Ge(NMe2)4 adsorbed on bare Cu(111), not dissociated, surface concentration 1.14E14 cm-2
functional: vdW-DF2
remark: the same calculation in r2SCAN+rVV10 missed its lab check
ΔE_ads (negative means binding): -0.68 eV

gaseous As(vinyl)3, name: trivinylarsine
functional: PBE0-D3(BJ)//ωB97X-D3(BJ)
remark: not checked against measurements
vertical IP: 8.46 eV
adiabatic ionization potential: 7.68 eV

amorphous oxide with a metal composition of In:Ga:Zn = 1:2:1, O atom (bonded to 1 In, 2 Ga and 1 Zn; to 1 In and 2 Ga without the defect; 3.65 Å from the defect) at interstitial H (charge -1; as a hydroxyl; nearest metals Zn at 2.3 Å, Ga at 2.4 Å, Zn at 2.9 Å, In at 2.9 Å and Ga at 3.0 Å)
functional: DFT (r2SCAN)
remark: such values missed their lab check; a learned potential made the glass; metals trap two of the electrons, and in HSE06 such forms are almost never as stable as charge +1; includes a lasting rearrangement of the glass
¹⁷O quadrupole coupling constant (C_Q): -2.71 MHz
asymmetry parameter of the nuclear quadrupole interaction: 0.68

Sn(NMe2)4 adsorbed on Si(100)-(2×1), with one H on each dimer atom, not dissociated, surface concentration 0.85E14 cm-2
functional: r²SCAN+rVV10
remark: at best metastable, as a reacted form is lower in r2SCAN+rVV10
deformation energy of the surface: 0.01 eV
ΔE_def of the adsorbate: 0.04 eV
interaction energy between the deformed adsorbate and the deformed surface: -0.66 eV
nonlocal dispersion component of E_ads: -0.55 eV

amorphous oxide with a metal composition of In:Ga:Zn = 5:1:6, In atom (bonded to 4 O at 2.04 to 2.12 Å), undefected host, quenched structure no. 4
functional: DFT (r2SCAN)
remark: such values missed their lab check, which had only other elements; a learned potential made the glass; the sign means little, as η is near 1
¹¹⁵In C_Q: -233 MHz
asymmetry parameter of the nuclear quadrupole interaction: 0.96

N at a subsurface interstitial site of Al-terminated θ-CuAl2(001), most favorable subsurface site in the top 2.15 Å for the most weakly adsorbed atom at a coverage of 9.6 N atoms per nm² (7 per supercell), the rest left on the surface
functional: rev-vdW-DF2
remark: this method missed its lab check on pure metals; the layer reconstructs the surface, and other reconstructions may be lower; a whole plane shifted sideways, so it may depend on the slab's size; metastable, as a structure with another adatom moved lies lower; reference state: metastable, as a structure with another adatom moved lies lower
E_rel with respect to N_ads: -0.55 eV

fragmentation of gaseous C2F5CH2OH into CF3CF2CH2 and OH⁻ upon electron capture, parent molecule: 2,2,3,3,3-pentafluoro-1-propanol
functional: PBE0-D3(BJ)//ωB97X-D3(BJ)
remark: not checked against measurements
thermochemical reaction threshold ΔE(0 K): 2.29 eV

clean NiSi(010) (Pnma setting, b the shortest axis), C atom (bonded to 3 H and C) of intact adsorbed Pt(MeCp)Me3, θ = 0.89 nm⁻²
functional: r²SCAN ΔSCF on r²SCAN+rVV10 geometries
remark: not checked against measurements; the thin slab distorts; the surface is metastable, as it has a lower form; partly dissociated, with a bond stretched by over 18%; at best metastable, as a reacted form is lower
initial-state part of the C 1s shift (relative to C bonded to 3 H and C in gaseous Pt(MeCp)Me3, after adding the adsorbate-free surface's work function): 0.56 eV

surface reaction SiHN(C(CH3)(NCH3))(CH3)(ads) → SiN(C(CH3)(NCH3))(CH3)(ads) + H(ads) on CoSi2(111) with Si termination
functional: r²SCAN+rVV10//rev-vdW-DF2
remark: not checked against measurements
ΔrE for separately adsorbed species: -0.60 eV

tetragonal (P42/nmc) ZrO2 with Gd on 6.25% of the cation sites and compensating vacancies on 1.56% of the O sites, clamped to the polar phase's (001) plane at -3% biaxial strain, in its own lowest orientation, one quasi-random Zr30Gd2O63 cell
functional: r²SCAN+rVV10
effective coordination number of gadolinium: 7.7
mean bond length at Gd sites: 2.323 Å
effective coordination number of zirconium: 6.7
mean bond length at Zr sites: 2.142 Å
effective coordination number of oxygen: 3.4
mean bond length at O sites: 2.151 Å

amorphous HfO2 with 6.7 OH per 100 Å² of surface, reaction O-[C3H9Si]* + Hf(NMe2)4 → O-Hf(NMe2)3* + [C3H9Si]NMe2 (Hf(NMe2)4 = tetrakis(dimethylamido)hafnium) at a full inhibitor layer of (dimethylamino)trimethylsilane (bound by SiMe3(NMe2) + H* → SiC3H9* + C2H7N; 2.5 per nm²), 1.19 nm² supercell, gas pressure 10 Pa
functional: transition-state theory on HSE06-D3(BJ)//r²SCAN+rVV10
remark: not checked against measurements; an unconfirmed saddle; one patch of a glass that a learned potential made; other bonds change too; with estimated vibrations
log₁₀ of the net reaction rate per surface site (s⁻¹) at 150 °C, side reactions ignored: -17.5
log₁₀ of the net reaction rate per surface site (s⁻¹) at 250 °C, side reactions ignored: -15.2
log₁₀ of the net reaction rate per surface site (s⁻¹) at 350 °C, side reactions ignored: -13.6

one Sb atom on unsupported monolayer 1H-MoS2 with a 21.8° tilt boundary of pentagon-heptagon pairs, S-S bonded
functional: HSE06+rVV10 on r²SCAN+rVV10 geometries
remark: the same calculation in r2SCAN+rVV10 missed its lab check
E_sheet + E_free atom − E_sheet+atom at the most stable site: 1.08 eV
energy at the top of the pass-through barrier, relative to the atom far from the sheet: -0.08 eV
energy at the global minimum site vs. adatom on the pristine sheet: -0.78 eV
energy at the through-sheet saddle point with respect to an adatom on the defect-free sheet: 0.22 eV

reaction TiF4(g) + 5/2 [AlI3]2(g) + 13/2 H2(g) → Al3Ti(s) + 2 AlF2I(g) + 13 HI(g)
functional: CCSD(T) with measured sublimation enthalpies and rev-vdW-DF2's formation energy of the solid
ΔrH(298 K): 13.22 eV

Si(OEt)4 adsorbed on bare cubic TaN(100), distorted, not dissociated, surface concentration 0.65E14 cm-2
functional: r²SCAN+rVV10
remark: the thin slab distorts; the surface is metastable, as it has a lower form
minimum O-Ta distance between adsorbate O and surface Ta: 2.20 Å
minimum Si-N distance between adsorbate Si and surface N: 1.74 Å
largest Δd(Si-O) on adsorption: 0.228 Å
largest Δd(C-O) on adsorption: 0.016 Å

N2 adsorbed on Si-terminated ZrSi2(021) (axes c < a < b)
functional: optB88-vdW//rev-vdW-DF2
remark: the same calculation in rev-vdW-DF2 missed its lab check
binding energy to the surface (negative if bound): -0.38 eV
ΔEf [NH3(g)/H2(g) reference]: 1.17 eV

amorphous In-Zn oxide (In:Zn = 1:5), O atom (bonded to 1 In and 3 Zn; 3.48 Å from the defect) at an O vacancy holding one H (charge -1; as H on metal; the missing O was bonded to 4 Zn; nearest metals Zn at 1.8 Å, Zn at 1.9 Å, Zn at 2.2 Å, Zn at 2.8 Å and Zn at 3.4 Å)
functional: DFT (r2SCAN)
remark: not checked against measurements; a learned potential made the glass; it may ionize in a larger cell; metals trap two of the electrons, and in HSE06 such forms are almost never as stable as charge +1; without the cell's charged background, about 0.2 eV higher per unit of positive charge; with the core hole its sign may differ
initial-state O 1s binding energy relative to the average for oxygen in the defect-free film: 0.25 eV
initial-state chemical shift of the O 1s XPS binding energy from the same atom's defect-free value: 0.05 eV

β-ZrF4(-111), reaction Zr* + 4 F* + Ga(NMe2)3(g) → Zr vacancy + ZrF3(NMe2)(g) + GaF(NMe2)2(g) at a top Zr atom (originally bonded to 6 F), 1.80 nm² cell
functional: HSE06-D3(BJ)//r²SCAN+rVV10
remark: r2SCAN+rVV10 missed its lab check on which materials etch
total reaction energy per atom removed: 2.80 eV

gaseous CHBrI2, name: bromodiiodomethane
functional: binary-encounter-Bethe (BEB) theory on Hartree-Fock orbitals with an ωB97M-V threshold
remark: not checked against measurements
total electron impact ionisation cross-section at 10 eV: 0.145 Å²
total electron impact ionisation cross-section at 12 eV: 1.47 Å²
total electron impact ionisation cross-section at 15 eV: 4.29 Å²
total electron impact ionisation cross-section at 20 eV: 8.41 Å²
total electron impact ionisation cross-section at 30 eV: 13.1 Å²
total electron impact ionisation cross-section at 50 eV: 16.0 Å²

the reaction COH* → CO* + H* on Co(0001)
functional: RPBE//rev-vdW-DF2
forward activation barrier from the adsorbed reactant: 1.10 eV

paratellurite (tellurium dioxide), substitutional magnesium on the tellurium site (MgTe)
functional: hybrid DFT (HSE06)
remark: a further charge may be stable
highest stable charge state: 0.00 e
lowest stable charge state: -2 e

corundum (alumina), substitutional carbon on the oxygen site (CO), charge -1, spin 1/2, about C2 symmetry, nucleus: O with 4 Al at 1.86 to 1.94 Å, 2.9 Å from the atom with the most spin, mean of 2 alike
functional: r²SCAN on HSE06 geometries
remark: in a test radical the isotropic part was over 25% off the all-electron value
isotropic part of the ¹⁷O hyperfine tensor: -11.3 MHz
¹⁷O anisotropic HFCC A_aniso (A∥ = A_iso + 2A_aniso): -2.84 MHz

CHC(ads) → C2(ads) + H(ads) on Ru(0001) at an O precoverage of 3.9 nm⁻², periodic surface cell of 1.02 square nanometres
functional: harmonic transition-state theory on RPBE//rev-vdW-DF2
remark: the layer rearranges into a higher form than its reference, and a lower one may exist
log10 of the forward rate constant in s⁻¹ at 200 °C: -1.0
log10 of the forward rate constant in s⁻¹ at 300 °C: 1.5
log10 of the forward rate constant in s⁻¹ at 400 °C: 3.3
lg(k_rev/s⁻¹) at 300 °C, site-normalised, unit coverages: 8.1

pristine RuAl(110), S atom (in OS; bonded to O, and to 2 Ru of the surface) of reacted SOCl2 (split into OS (on Al and Ru) and 2 × Cl (on Al and Ru)), θ = 1.00 nm⁻²
functional: r²SCAN ΔSCF on r²SCAN+rVV10 geometries
remark: its lab check passed, but had no case like this; other products may be lower
BE(S 2p3/2) relative to the Fermi edge with single-line experimental calibration: 163.04 eV

tetragonal Au2CaGe2 [I4/mmm], cell and coordinates from the r²SCAN meta-GGA
functional: LAK
ballistic-limit conductance per cross-sectional area, current crossing the (001) plane: 0.618 ×10¹⁵ S/m²
ballistic-limit conductance per cross-sectional area, current crossing the (100) plane: 0.474 ×10¹⁵ S/m²
ballistic-limit conductance per cross-sectional area, current crossing the (110) plane: 0.460 ×10¹⁵ S/m²
ballistic-limit conductance per cross-sectional area, current crossing the (101) plane: 0.495 ×10¹⁵ S/m²
ballistic-limit conductance per cross-sectional area, current crossing the (111) plane: 0.475 ×10¹⁵ S/m²

T-phase (P42/nmc) Hf0.5Zr0.5O2 (001) film with 6 layers of metal ions and vacuum on both sides, bare slab biaxially strained by -1.5%, Hf and Zr on alternating cation planes, indices based on a 3.6 × 3.6 × 5.2 Å unit cell
functional: r²SCAN+rVV10
remark: this method missed its lab check
Δd_1,2/d_bulk (cation layers counted from the surface, average of both surfaces): 1.9 %
Δd_2,3/d_bulk (cation layers counted from the surface, average of both surfaces): 0.9 %
Δd_3,4/d_bulk (cation layers counted from the surface, average of both surfaces): 0.6 %

gas-phase protolysis RuCp2 + CH3OH → Ru(CH3O)Cp + CpH
functional: PBE0-D3(BJ)//ωB97X-D3(BJ)
remark: the same calculation in ωB97M-V missed its lab check on transition metals' reaction enthalpies
molar reaction enthalpy ΔrH at T = 298 K: 256.8 kJ/mol

pristine NiAl(110), C atom (in CF; bonded to F, and to 2 Ni and 2 Al of the surface) of reacted CF2 (split into CF (on Al and Ni) and F (on Al)), θ = 1.08 nm⁻²
functional: r²SCAN ΔSCF on r²SCAN+rVV10 geometries
remark: its lab check passed, but had no case like this; other products may be lower
BE(C 1s) relative to the Fermi edge with single-line experimental calibration: 284.39 eV

[SbCl5]²⁻(aq), square pyramidal, singlet
functional: B3LYP-D4/C-PCM with no outer waters
highest vibrational wavenumber in the harmonic approximation: 284 cm-1

amorphous TiO2 with 4.1 OH per 100 Å² of surface, reaction HfCl4 → HfCl3* + Cl*, 1.46 nm² supercell, gas pressure 10 Pa
functional: transition-state theory on optB88-vdW//r²SCAN+rVV10
remark: r2SCAN+rVV10 missed its lab check on sticking probabilities; one patch of a glass that a learned potential made
decadic logarithm of the rate coefficient in s⁻¹ for reaction out of the adsorbed state at 250 °C: 6.2

amorphous In-Zn oxide (In:Zn = 1:2), Zn atom (bonded to 5 O; 2.82 Å from the defect) at interstitial H (charge -1; as H on metal; nearest metals Zn at 1.6 Å, In at 2.3 Å, In at 2.5 Å, Zn at 2.8 Å and In at 3.1 Å)
functional: DFT (r2SCAN)
remark: not checked against measurements; a learned potential made the glass; the structure isn't a minimum in HSE06; usually not the lowest form at this charge; includes a lasting rearrangement of the glass; without the cell's charged background, about 0.2 eV higher per unit of positive charge; with the core hole its sign may differ
initial-state Zn 1s binding energy relative to the average for zinc in the defect-free film: -0.25 eV
initial-state chemical shift of the Zn 1s XPS binding energy from the same atom's defect-free value: 0.09 eV

gas-phase reaction Bi(NH2)3 → Bi(NH2)2 + NH2
functional: a collision-limit estimate on ωB97M(2)//PBE0-D3(BJ)
remark: not checked against measurements
upper-limit estimate of log10(k∞ / s⁻¹) at T = 200 °C: -9.0
upper-limit estimate of log10(k∞ / s⁻¹) at T = 300 °C: -4.2
upper-limit estimate of log10(k∞ / s⁻¹) at T = 400 °C: -0.9

Pca2_1 ZrO2 (001) slab in vacuum (6 cation layers), polar c axis, 1 O²⁻ moved from the negative face to the positive face per 1×2 surface supercell of 53 Å²
functional: r²SCAN+rVV10
remark: not checked against measurements
interlayer relaxation between cation layers 1 and 2 relative to the bulk (numbered from the positive polar surface): 1.2 %
interlayer relaxation between cation layers 2 and 3 relative to the bulk (numbered from the positive polar surface): -1.1 %
interlayer relaxation between cation layers 3 and 4 relative to the bulk (numbered from the positive polar surface): -1.2 %
interlayer relaxation between cation layers 4 and 5 relative to the bulk (numbered from the positive polar surface): 0.6 %
interlayer relaxation between cation layers 5 and 6 relative to the bulk (numbered from the positive polar surface): 0.9 %